First-principles data

Calculations on a free-standing [100] nanowire (d = 0.47 nm) of ScAl (space group Pm-3m, cubic) (3-atom Al2Sc repeat unit) with DFT-r2SCAN yield a fraction of bulk bonds broken in the ideal cut (bond cutoff 3.51 Å) of 62 % and a proportion of under-coordinated atoms in the unrelaxed, as-cut geometry of 100 %.